Simulation summary

With HSE06, we obtain for a nearest-neighbor W_Hf–Al_Hf pair in HfZrO₄ (HZO) (No. 7) (polar orthorhombic phase, Hf and Zr in alternate (001) planes, charge -2, spin 3/2, about C1 symmetry, nucleus: Hf with 7 O at 2.03 to 2.27 Å, 3.41 Å from the atom with the most spin) a net spin on the atom (in its Voronoi cell) of 0.007 electrons and a net d spin on the atom (in its PAW sphere) of 0.005 electrons.

With HSE06, we obtain for Ca on Al's site next to Ti on Al's site in wurtzite AlN (P63mc) (charge +1, spin 1/2, about C1 symmetry, nucleus: Ti with 4 N at 1.85 to 1.93 Å, part of the defect, 4.76 Å from the atom with the most spin) a net spin on the atom (in its Voronoi cell) of 0.000 electrons.

Calculations on a nearest-neighbor Se_Si–Au_Si pair in diamond cubic silicon (No. 227) (charge +1, spin 1, about C3v symmetry, nucleus: Si with 4 Si at 2.33 to 2.36 Å, 3.74 Å from the atom with the most spin, mean of 3 alike) with HSE06 (remark: the ground state is unsure) yield a net spin on the atom (in its Voronoi cell) of 0.007 electrons, a net s spin on the atom (in its PAW sphere) of -0.001 electrons, a net p spin on the atom (in its PAW sphere) of -0.001 electrons and a net d spin on the atom (in its PAW sphere) of 0.002 electrons.

With PBEsol on HSE06 geometries, we obtain for a nearest-neighbor Nb_Sn–Al_Sn pair in rutile tin dioxide (No. 136) (charge +1, spin 1/2, about Cs symmetry, nucleus: Sn with 6 O at 2.05 to 2.10 Å, 4.63 Å from the atom with the most spin, mean of 2 alike) a net spin on the atom (in its Voronoi cell) of -0.001 electrons.